Simulation summary

We ran HSE06 on r2SCAN geometries on an O atom (bonded to 3 In; 3.19 Å from the defect) at interstitial H (charge -1; as H on metal; nearest metals In at 1.7 Å, In at 3.1 Å, In at 3.1 Å, In at 3.2 Å and In at 3.5 Å) in glassy In$_2$O$_3$ (remark: such values missed their lab check; a learned potential made the glass; usually not the lowest form at this charge; includes a lasting rearrangement of the glass) and found that its C_Q (e²qQ/h) of ¹⁷O is 4.37 MHz. When an O atom (bonded to 3 Ga; to 3 Ga and 1 Zn without the defect; 2.47 Å from the defect) at an O vacancy holding one H (charge -1; as H on metal; the missing O was bonded to 3 In and 1 Ga; nearest metals Ga at 2.0 Å, In at 2.3 Å, In at 2.3 Å, In at 2.4 Å and Ga at 2.8 Å) in amorphous multicomponent oxide with In, Ga and Zn cations in a mole ratio of 2:3:1 is calculated with r²SCAN (remark: such values missed their lab check; a learned potential made the glass; it may ionize in a larger cell; metals trap two of the electrons, and in HSE06 such forms are almost never as stable as charge +1; includes a lasting rearrangement of the glass), the C_Q (e²qQ/h) of ¹⁷O is 4.46 MHz and the η (EFG) is 0.16. When an O atom (bonded to 3 Ga; 3.17 Å from the defect) at an O vacancy holding two H (charge +2; as one H on metal and a hydroxyl; the missing O was bonded to 3 Ga; nearest metals Ga at 1.8 Å, Ga at 1.8 Å, Ga at 2.3 Å, Ga at 2.9 Å and Ga at 3.3 Å) in amorphous Ga2O3 is calculated with LAK on r2SCAN geometries (remark: such values missed their lab check; a learned potential made the glass), the C_Q (e²qQ/h) of ¹⁷O is 5.34 MHz. When an O atom (bonded to 3 In and 2 Zn; to 2 In and 2 Zn without the defect; 3.18 Å from the defect) at an O vacancy holding one H (charge +1; as H on metal; the missing O was bonded to 3 In and 2 Zn; nearest metals Zn at 1.9 Å, In at 2.1 Å, In at 2.5 Å, In at 2.7 Å and Zn at 2.7 Å) in amorphous In-Zn-O with In:Zn = 1:2 is calculated with HSE06 on r2SCAN geometries (remark: such values missed their lab check; a learned potential made the glass), the C_Q (e²qQ/h) of ¹⁷O is 3.97 MHz. We ran LAK on r2SCAN geometries on an O atom (bonded to 4 Zn at 1.96 to 2.03 Å) (the higher in coupling of 2 such) in amorphous Ga-Zn oxide (Ga:Zn = 1:5) (defect-free, quenched sample 3) (remark: such values missed their lab check; a learned potential made the glass) and found that its C_Q (e²qQ/h) of ¹⁷O is 2.59 MHz. When an O atom (bonded to 2 In and 2 Zn at 2.00 to 2.24 Å) in amorphous In-Zn-O with In:Zn = 1:1 (melt-quench model no. 6, without defects) is calculated with r2SCAN with semicore states (remark: such values missed their lab check; a learned potential made the glass; the sign means little, as η is near 1), the C_Q (e²qQ/h) of ¹⁷O is -2.25 MHz. We ran LAK on r2SCAN geometries on an O atom (bonded to 2 In and 1 Ga at 1.88 to 2.11 Å) in amorphous multicomponent oxide with In, Ga and Zn cations in a mole ratio of 3:2:1 (melt-quench model no. 7, without defects) (remark: such values missed their lab check; a learned potential made the glass) and found that its C_Q (e²qQ/h) of ¹⁷O is 4.64 MHz. We ran LAK on r2SCAN geometries on an O atom (bonded to 2 In and 1 Ga; 2.85 Å from the defect) at an O vacancy (charge 0; the missing O was bonded to 2 In and 1 Ga; nearest metals In at 1.9 Å, In at 2.1 Å, Ga at 2.1 Å, In at 3.4 Å and In at 3.5 Å) in amorphous In-Ga-O with In:Ga = 3:1 (remark: such values missed their lab check; a learned potential made the glass; it may ionize in a larger cell) and found that its C_Q (e²qQ/h) of ¹⁷O is 5.46 MHz. When an O atom (bonded to 2 In and 2 Zn at 2.03 to 2.15 Å) in amorphous In-Ga-Zn oxide (In:Ga:Zn = 2:1:3) (defect-free, quenched sample 5) is calculated with r2SCAN with semicore states (remark: such values missed their lab check; a learned potential made the glass), the C_Q (e²qQ/h) of ¹⁷O is 2.20 MHz. We ran LAK on r2SCAN geometries on an O atom (bonded to 2 In and 1 Ga; 2.59 Å from the defect) at an O vacancy holding one H (charge +1; as H on metal; the missing O was bonded to 1 In and 2 Ga; nearest metals Ga at 1.6 Å, In at 2.2 Å, Ga at 2.8 Å, In at 3.4 Å and Ga at 3.6 Å) in amorphous In-Ga-O with In:Ga = 1:1 (remark: such values missed their lab check; a learned potential made the glass; includes a lasting rearrangement of the glass) and found that its C_Q (e²qQ/h) of ¹⁷O is 3.62 MHz. We ran LAK on r2SCAN geometries on an O atom (bonded to 2 Ga and 2 Zn at 1.89 to 2.11 Å) in amorphous Ga-Zn-O with Ga:Zn = 1:1 (melt-quench model no. 7, without defects) (remark: such values missed their lab check; a learned potential made the glass) and found that its C_Q (e²qQ/h) of ¹⁷O is 2.44 MHz. We ran LAK on r2SCAN geometries on an O atom (bonded to 1 Ga and 3 Zn at 1.87 to 2.18 Å) (the lower in coupling of 2 such) in amorphous Ga-Zn-O with Ga:Zn = 1:2 (melt-quench model no. 4, without defects) (remark: such values missed their lab check; a learned potential made the glass) and found that its C_Q (e²qQ/h) of ¹⁷O is -2.37 MHz. We ran LAK on r2SCAN geometries on an O atom (bonded to 2 Ga and 1 Zn; 3.06 Å from the defect) at an O vacancy (charge +2; the missing O was bonded to 1 In, 1 Ga and 1 Zn; nearest metals Zn at 2.2 Å, In at 2.4 Å, Ga at 2.7 Å, Ga at 3.2 Å and Ga at 3.8 Å) in amorphous multicomponent oxide with In, Ga and Zn cations in a mole ratio of 1:4:1 (remark: such values missed their lab check; a learned potential made the glass) and found that its C_Q (e²qQ/h) of ¹⁷O is 5.92 MHz. We ran HSE06 on r2SCAN geometries on an O atom (bonded to 2 In and 1 Ga; 3.09 Å from the defect) at an O vacancy with one H 4.2 Å away (charge -1; as H on metal; the missing O was bonded to 1 In and 2 Ga; the metals nearest to the vacant site are Zn at 1.7 Å, In at 1.8 Å, In at 2.3 Å, In at 2.4 Å and Ga at 3.5 Å) in amorphous In-Ga-Zn oxide (In:Ga:Zn = 4:1:1) (remark: such values missed their lab check; a learned potential made the glass; metals trap two of the electrons, and in HSE06 such forms are almost never as stable as charge +1) and found that its C_Q (e²qQ/h) of ¹⁷O is 3.85 MHz. We ran LAK on r2SCAN geometries on an O atom (bonded to 2 Ga and 1 Zn; 3.92 Å from the defect) at an O vacancy (charge 0; the missing O was bonded to 3 Ga; nearest metals Ga at 1.5 Å, Ga at 1.7 Å, Ga at 2.4 Å, Ga at 3.1 Å and Ga at 3.4 Å) in amorphous Ga-Zn-O with Ga:Zn = 5:1 (remark: such values missed their lab check; a learned potential made the glass) and found that its C_Q (e²qQ/h) of ¹⁷O is 4.85 MHz. When an O atom (bonded to 1 In, 1 Ga and 2 Zn; 3.46 Å from the defect) at an O vacancy with one H 4.0 Å away (charge -1; as H on metal; the missing O was bonded to 2 Ga and 2 Zn; the metals nearest to the vacant site are Ga at 1.3 Å, Zn at 1.8 Å, Zn at 2.0 Å, Zn at 3.1 Å and Ga at 3.6 Å) in amorphous In-Ga-Zn oxide (In:Ga:Zn = 1:3:6) is calculated with LAK on r2SCAN geometries (remark: such values missed their lab check; a learned potential made the glass; metals trap two of the electrons, and in HSE06 such forms are almost never as stable as charge +1; includes a lasting rearrangement of the glass; the sign means little, as η is near 1), the C_Q (e²qQ/h) of ¹⁷O is 1.06 MHz. When an O atom (bonded to 2 In and 2 Zn; 2.35 Å from the defect) at interstitial H (charge -1; as a hydroxyl; nearest metals Zn at 2.5 Å, In at 2.5 Å, Zn at 2.6 Å, In at 2.7 Å and Zn at 2.7 Å) in amorphous In-Zn-O with In:Zn = 1:3 is calculated with HSE06 on r2SCAN geometries (remark: such values missed their lab check; a learned potential made the glass; it may ionize in a larger cell; metals trap two of the electrons, and in HSE06 such forms are almost never as stable as charge +1; the sign means little, as η is near 1), the C_Q (e²qQ/h) of ¹⁷O is -2.35 MHz. When an O atom (neighbours Zn at 1.93 Å (which has 4 O), Zn at 2.10 Å (4 O), In at 2.13 Å (5 O), In at 2.42 Å (4 O); 3.05 Å from the defect) at an O vacancy with one H 2.5 Å away (charge -1; as H on metal; the missing O was bonded to 2 In and 2 Zn; the metals nearest to the vacant site are In at 1.6 Å, In at 1.9 Å, In at 2.5 Å, Zn at 2.5 Å and Zn at 2.8 Å) in amorphous multicomponent oxide with In, Ga and Zn cations in a mole ratio of 5:1:6 is calculated with LAK on r2SCAN geometries (remark: such values missed their lab check; a learned potential made the glass; it may ionize in a larger cell; metals trap two of the electrons, and in HSE06 such forms are almost never as stable as charge +1; includes a lasting rearrangement of the glass), the C_Q (e²qQ/h) of ¹⁷O is -2.36 MHz and the η (EFG) is 0.64. We ran LAK on r2SCAN geometries on an O atom (bonded to 1 In, 1 Ga and 1 Zn; 3.51 Å from the defect) at interstitial H (charge -1; as a hydroxyl; nearest metals Zn at 2.5 Å, In at 2.5 Å, Zn at 2.5 Å, In at 2.6 Å and Zn at 2.6 Å) in a-InGaZnO$_4$ (cooling rate 3 K/ps) (remark: such values missed their lab check; a learned potential made the glass; it may ionize in a larger cell; metals trap two of the electrons, and in HSE06 such forms are almost never as stable as charge +1; includes a lasting rearrangement of the glass) and found that its C_Q (e²qQ/h) of ¹⁷O is 5.02 MHz. When an O atom (bonded to 1 In, 2 Ga and 1 Zn; 2.98 Å from the defect) at interstitial H (charge -1; as H on metal; nearest metals Ga at 1.5 Å, Zn at 2.3 Å, Ga at 3.1 Å, Ga at 3.2 Å and Ga at 3.2 Å) in amorphous In-Ga-Zn oxide (In:Ga:Zn = 1:2:1) is calculated with LAK on r2SCAN geometries (remark: such values missed their lab check; a learned potential made the glass; usually not the lowest form at this charge), the C_Q (e²qQ/h) of ¹⁷O is 2.40 MHz. We ran r²SCAN on an O atom (bonded to 4 Zn; 2.47 Å from the defect) at an O vacancy with one H 2.2 Å away (charge -1; as H on metal; the missing O was bonded to 4 Zn; the metals nearest to the vacant site are Zn at 1.6 Å, Zn at 1.6 Å, Zn at 1.9 Å, Zn at 2.3 Å and Zn at 3.4 Å) in amorphous In-Zn-O with In:Zn = 1:5 (remark: such values missed their lab check; a learned potential made the glass; it may ionize in a larger cell; metals trap two of the electrons, and in HSE06 such forms are almost never as stable as charge +1) and found that its C_Q (e²qQ/h) of ¹⁷O is 1.78 MHz and its η (EFG) is 0.66. When an O atom (bonded to 3 In and 1 Ga; to 2 In and 1 Ga without the defect; 3.56 Å from the defect) at interstitial H (charge -1; as a hydroxyl; nearest metals Ga at 2.5 Å, In at 2.7 Å, In at 2.8 Å, In at 3.0 Å and In at 3.1 Å) in amorphous In-Ga-O with In:Ga = 2:1 is calculated with HSE06 on r2SCAN geometries (remark: such values missed their lab check; a learned potential made the glass; it may ionize in a larger cell; metals trap two of the electrons, and in HSE06 such forms are almost never as stable as charge +1; includes a lasting rearrangement of the glass), the C_Q (e²qQ/h) of ¹⁷O is 3.11 MHz. When an O atom (bonded to 3 Ga; 3.08 Å from the defect) at an O vacancy holding two H (charge 0; as two H on metals; the missing O was bonded to 3 Ga; nearest metals Ga at 1.9 Å, Ga at 1.9 Å, Ga at 2.1 Å, Ga at 3.1 Å and Ga at 3.6 Å) in amorphous In-Ga oxide (In:Ga = 1:5) is calculated with LAK on r2SCAN geometries (remark: such values missed their lab check; a learned potential made the glass), the C_Q (e²qQ/h) of ¹⁷O is 2.81 MHz. We ran LAK on r2SCAN geometries on an O atom (bonded to 3 In and 1 Ga; 3.31 Å from the defect) at an O vacancy holding two H (charge 0; as two H on metals; the missing O was bonded to 1 In and 2 Zn; nearest metals Zn at 2.0 Å, In at 2.0 Å, Zn at 2.3 Å, In at 3.2 Å and Ga at 3.5 Å) in amorphous In-Ga-Zn oxide (In:Ga:Zn = 3:1:2) (remark: such values missed their lab check; a learned potential made the glass) and found that its C_Q (e²qQ/h) of ¹⁷O is -1.23 MHz.